formula; space group; method; calculated Eg [eV]
PbPtLi₃; R3m; r2SCAN meta-GGA; 0.00